Calculated properties

crystal & symmetry & case & method & remark & result \\
\hline
gaseous MoCp2(NH2)⁺ & - & singlet, cation of: amidobis(cyclopentadienyl)molybdenum & ωB97X-D3(BJ) & - & energy of zero-point vibrations 5.451 eV \\
amorphous gallium-zinc oxide (1:1 Ga:Zn) & - & O atom (neighbours Ga at 1.83 Å (which has 4 O), Zn at 1.88 Å (3 O), Zn at 2.02 Å (4 O); 2.81 Å from the defect) at an O vacancy (charge +1; the missing O was bonded to 2 Ga and 1 Zn; nearest metals Zn at 1.5 Å, Ga at 1.8 Å, Ga at 3.0 Å, Ga at 3.1 Å and Ga at 3.3 Å) & HSE06 on r2SCAN geometries & not checked against measurements; a learned potential made the glass; this form is never the stable one in HSE06 & isotropic component of the ¹⁷O hyperfine tensor -88.0 MHz; smallest-magnitude principal component of the oxygen-17 hyperfine interaction -70.0 MHz; ¹⁷O hyperfine coupling A$_{yy}$ (intermediate-magnitude principal value) -70.0 MHz; largest-magnitude principal value of the ¹⁷O hyperfine tensor -124 MHz \\
amorphous SiO$_2$ film surface with an areal OH density of 4.1/nm² & - & TiCl4 adsorbed on a full inhibitor layer of bis(dimethylamino)dimethylsilane (bound by SiMe2(NMe2)2 + H* → SiC4H12N* + C2H7N; 2.1 per nm²), less one molecule per cell,, A = 1.45 nm² per cell & HSE06-D3(BJ)//r2SCAN+rVV10 & not checked against measurements; one patch of a glass that a learned potential made; the reference layer relaxed to a lower form; the slab has a lower form & adsorption energy for molecular (undissociated) adsorption, negative if favourable -0.58 eV \\
TS2 structure on the Zr–O cleavage pathway of Zr(OH)$_2$F-OZr(OH)$_3$ (a molecular model of ZrO$_2$) reacting with HF in water & - & 3 further explicit waters, etchant at 1 mol/L, a path on which the metal first binds the new group; at this point: Zr-O breaks & ωB97M-V/SMD//B3LYP-D4 & - & WBI of the Zr–O bond to the leaving group 0.06; IAO-derived charge of the zirconium center 1.85 e; q$_{IAO}$(leaving O) -0.69 e \\
zinc-blende GaP & F-43m & As on Ga's site & G0W0@r2SCAN + r2SCAN relaxation energies & not converged with the cell's size; not checked against measurements & trap level E$_t$ − E$_v$ (2+/+) 0.74 eV; trap level E$_t$ − E$_v$ (+/0) 1.19 eV; trap level E$_t$ − E$_v$ (0/-) 2.28 eV \\
H$_2$O$_2$ on the fully Si–CH$_3$ terminated Si(111) surface & - & associative (non-dissociative) adsorption at 0.87 nm⁻² & HSE06-D3//r2SCAN+rVV10 & not checked against measurements; at best metastable, as a reacted form is lower in r2SCAN+rVV10 & adsorption energy (negative if bound) -0.17 eV \\
baddeleyite-type HfO$_2$ & - & molybdenum-on-hafnium substitution, charge -3, spin 1/2, about C1 symmetry, nucleus: Mo with 5 O at 2.04 to 2.27 Å and 1 Hf at 2.74 Å, part of the defect and with the most spin & r2SCAN on HSE06 geometries & transition-metal guests' couplings missed their lab check; this charge is never the stable one; the orbital term is left out, and may be large & isotropic ⁹⁵Mo hyperfine coupling a 106 MHz; axial ⁹⁵Mo hyperfine coupling b (A∥ = a + 2b) 21.1 MHz \\
the gas-phase dissociative electron attachment e⁻ + NH2OH → NH2 + OH⁻ & - & parent molecule: hydroxylamine & r2SCAN-D4//ωB97X-D3(BJ) & not checked against measurements & 0 K thermochemical threshold energy 0.82 eV \\
EI fragmentation Mo(CO)2(NO) + e⁻ → [CO]⁺ + Mo(CO)(NO) + 2e⁻ (gas phase) & - & - & B2GP-PLYP-D3(BJ)//ωB97X-D3(BJ) & not checked against measurements; spin-contaminated; a ground state's spin is unsure & 0 K thermochemical threshold energy 15.92 eV \\
cubic SrTiO$_3$ & Pm-3m, cubic & iron-on-strontium substitution & DD-RSH-CAM & - & closest iron–oxygen distance, charge state +2 1.94 Å; Δr(Fe) from the lattice site, q = +2 1.05 Å; closest iron–oxygen distance, charge state +1 1.93 Å; Δr(Fe) from the lattice site, q = +1 1.03 Å; closest iron–oxygen distance, charge state 0 2.11 Å; Δr(Fe) from the lattice site, q = 0 0.83 Å \\
Ce-doped tetragonal ZrO$_2$ (P42/nmc) with 6.25% of the cation sites substituted & - & in-plane lattice fixed to the polar phase's (001) plane at +1% biaxial strain, most stable orientation of this phase, one Zr$_{30}$Ce$_2$O$_{64}$ special quasirandom structure & HSE06 on r2SCAN+rVV10 geometries & not checked against measurements & theoretical E$_g$ (counting any defect levels) 4.16 eV \\
α-Al2O3 & R-3c & Cu on Al's site, charge -2, Cu relaxed off the site & DFT (r2SCAN) & - & distance r(Cu–O) to the 3 nearest O atoms adjacent to Cu or to its site before relaxation 1.93 Å; Cu–O bond-stretching force constant k (3 closest O among the neighbours of Cu and of its original site) 8.0 eV/Å²; length of the 4th to 6th shortest Cu···O contacts among O atoms neighboring Cu or its site before relaxation 2.52 Å; Cu–O stretching force constant for the 4th to 6th nearest O among the neighbors of Cu and of its initial site 0.6 eV/Å² \\
Sb-substituted 3C-SiC (F-43m) at a doping level of 3.0×10²¹ atoms/cm³ (6.25% of Si lattice positions) & - & periodically doped with neutral impurities, r2SCAN cell parameters from before doping, excluding SOC & TASK on r2SCAN geometries & the same calculation in HSE06 missed its lab check & theoretical doping-induced change in the separation of the host-like conduction and valence band edges -0.089 eV \\
surface decomposition of SiH$_2$F$_2$* to SiHF$_2$* + H* on the Si termination of tetragonal-phase WSi$_2$(112) & - & - & r2SCAN+rVV10//rev-vdW-DF2 & the same calculation in rev-vdW-DF2 missed its lab check & intrinsic activation energy of the surface step, from the adsorbed reactant 0.30 eV; apparent activation barrier, referenced to the gas-phase reactant 0.03 eV \\
Ru & P6$_3$/mmc, hexagonal & sheared along [1-100] on (0001) with all other stress components relaxed to a constant 2 GPa hydrostatic tension, stress and strain in excess of their hydrostatic values & DFT (r2SCAN) & - & shortest Ru–Ru bond length at peak stress among bonds present in the unstrained crystal 2.54 Å; longest Ru–Ru bond length at peak stress (bonds as defined in the unstrained crystal) 2.88 Å \\
TiO$_2$:Al (rutile, 2 Al_Ti + 1 V_O in 8 f.u.) & - & energetically preferred among sampled configurations, (110) thin film coherent with MoO$_2$, P1 structure, axes a ≤ b of the rutile parent cell & r2SCAN+rVV10 & not checked against measurements; undoped rutile TiO2 comes out much too soft; includes local shifts around the defects & average polar displacement of Ti along a 0.004 Å; polar displacement parallel to b averaged over titanium sites 0.007 Å; average polar shift of Ti in the c direction 0.022 Å \\
wurtzite-structure ZnO with 50% of its cation sites occupied by Mg & - & (0001) film, +3% biaxial strain, one Zn$_{24}$Mg$_{24}$O$_{48}$ SQS & r2SCAN+rVV10 & not checked against measurements & piezoelectrically stiffened longitudinal sound velocity along the c axis 6.13 km s⁻¹ \\
reaction Ti(N(CH3)2)4* + H* → Ti(N(CH3)2)3* + HN(CH3)2* on Si-terminated C54-TiSi2(111) & - & - & r2SCAN+rVV10//rev-vdW-DF2 & this method puts whole depositions too far uphill & surface reaction energy ΔE, each adsorbate in its own cell -0.18 eV \\
Mo$_5$Si$_3$ & I4/mcm, tetragonal & off-center N on the Si site, Si (4a) site & DFT (PBEsol) & not checked against measurements & formation energy relative to the most stable N site in the extreme Mo-rich limit, where a native defect has zero formation energy 0.34 eV; formation energy relative to the most stable N site in the extreme Si-rich limit, where a native defect has zero formation energy 1.85 eV; formation energy relative to the most stable N site, at the midpoint of the chemical potential range 0.92 eV \\
elementary step CH$_3$CH$_2$OH* → CH$_2$CH$_2$OH* + H* on Br-covered Mo(110) with 5.3 preadsorbed Br atoms per nm² & - & in-plane cell area 1.12 nm² & harmonic transition-state theory on r2SCAN+rVV10//rev-vdW-DF2 & the same calculation in rev-vdW-DF2 missed its lab check on clean surfaces' barriers; the layer rearranges into a higher form than its reference, and a lower one may exist & log10 of the forward rate coefficient in s⁻¹ at 200 °C 2.1; log10 of the forward rate coefficient in s⁻¹ at 300 °C 3.7; log10 of the forward rate coefficient in s⁻¹ at 400 °C 4.8; log₁₀(k_−1/s⁻¹), reverse step, per site with θ = 1 for each reacting adsorbate, T = 300 °C 3.2 \\
OH-terminated m-ZrO$_2$(001) (7.5 bridging OH nm⁻²) & - & - & r2SCAN ΔSCF on r2SCAN+rVV10 geometries & its lab check passed, but had no case like this & interior O 1s XPS peak position (ca. 5 Å deep) on a vacuum-referenced binding-energy scale calibrated with one measured line 535.02 eV \\
amorphous In-Ga-Zn oxide (In:Ga:Zn = 1:1:2) & - & Zn atom (bonded to 4 O; 3.73 Å from the defect) at an O vacancy holding two H (charge +2; as one H on metal and a hydroxyl; the missing O was bonded to 3 In and 1 Zn; nearest metals Zn at 1.9 Å, In at 2.0 Å, In at 2.3 Å, In at 2.9 Å and Zn at 3.7 Å) & DFT (r2SCAN) & such values missed their lab check; a learned potential made the glass & C_Q(⁶⁷Zn) -36.6 MHz; quadrupolar asymmetry parameter η$_Q$ 0.69 \\
aqueous reaction CH3C(O)OOH + H16GeSi9 (SMILES [SiH2]1[SiH]2[SiH2][SiH]3[SiH2][SiH]1[SiH2][GeH]([SiH2]2)[SiH2]3) → CH3COOH + H16GeOSi9 (SMILES [O]1[SiH2][SiH]2[SiH2][SiH]3[SiH2][SiH]([SiH2]2)[SiH2][GeH]1[SiH2]3) & - & 1 M undissociated species in pure water, implicit solvent only & LC-ωPBE-D3(BJ)/SMD//B3LYP-D4 & checked against only a few measurements & ΔG at 25 °C -390.3 kJ mol⁻¹ \\
(110) face of rutile TiO$_2$ without adsorbates & - & etch step F2(g) → F (on 1 O) + F (on 1 Ti) (F2 breaking its F-F bond), surface area of 1.15 nm² per cell & HSE06-D3(BJ)//r2SCAN+rVV10 & not checked against measurements; sensitive to the slab's thickness & pre-reaction adsorption energy, negative for a bound state -0.14 eV; reaction energy with the separated reactants as the zero of energy -2.55 eV \\